DFT results

Ni<sub>2</sub>Co(001) slab in I4<sub>1</sub>/amd, 20.7-Å-thick slab
functional: BEEF-vdW
work function: 4.8 eV

Pd<sub>7</sub>Cr<sub>3</sub>(110) slab in C2/m, 14.9-Å-thick slab
functional: DFT-r2SCAN
remark: not the ground state
net spin moment: 1.1 μB per atom

GaTiF<sub>5</sub> in C2/c, lanthanum at the titanium position (La<sub>Ti</sub>), sublattice concentration 1/4
functional: HLE17
total magnetic moment per cell: 1 Bohr magnetons
maximum spin magnetic moment on a single atom: 0.542 Bohr magnetons

ZrSc<sub>3</sub>(110) slab in P4/mmm, 4.5-Å-thick slab
functional: DFT-PBEsol
work function: 3.2 eV

ordered LaAs<sub>0.5</sub>Sb<sub>0.5</sub>(11-20) slab in P6<sub>3</sub>/mmc, 11.0-Å-thick slab
functional: DFT-HSE06
remark: doubtful: it includes the strain energy of another functional's geometry
surface energy σ: 1.0 J m⁻²

Pd<sub>7</sub>Fe<sub>2</sub> in Fmmm, neutral missing palladium atom (v<sub>Pd</sub>) (next to 4 Fe and 8 Pd), 27 atoms/cell
functional: DFT-r2SCAN
density of states within about 0.4 eV of the Fermi energy: 0.600 states/eV per atom
spin polarisation near the Fermi level: -50.15 %
total magnetic moment per cell: 27.09 Bohr magnetons
maximum spin magnetic moment on a single atom: 3.574 Bohr magnetons

DyFe4Si2 (100) in P42/mnm, No. 136, 3.5 Å film
functional: DFT-PBEsol
density of states within about 0.2 eV of the Fermi energy: 1.605 states/eV per atom
spin polarisation near the Fermi level: -67.38 %
maximum spin magnetic moment on a single atom: 4.620 Bohr magnetons

Mo3S3SeTe2 in Cm, sheet, 1 layer
functional: rVV10
cleavage energy E<sub>cl</sub>: 0.5 J m⁻²

RuIr in I41/amd, (110) surface, 8.1 Å film
functional: DFT-r2SCAN
average nearest-neighbor distance: 2.580 Å
z<sub>max</sub> − z<sub>min</sub> of the slab's atomic positions: 6.501 Å
smallest interatomic separation: 2.548 Å

AlIn<sub>3</sub>Sb<sub>2</sub>As<sub>2</sub> in Amm2
functional: DFT-r2SCAN
energy of mixing ΔE<sub>mix</sub> (reference states: In<sub>3</sub>AlSb<sub>4</sub> and In<sub>3</sub>AlAs<sub>4</sub>, both in space group Amm2): 29.52 meV per atom

TiWO<sub>4</sub> in Pmc2<sub>1</sub>
functional: OFR2
density of states within about 0.4 eV of the Fermi energy: 0.475 states/eV per atom

GaNi<sub>2</sub>V in Fm-3m, titanium at the vanadium position (Ti<sub>V</sub>), sublattice concentration 1/8
functional: DFT-r2SCAN
substitution energy: -1.0 eV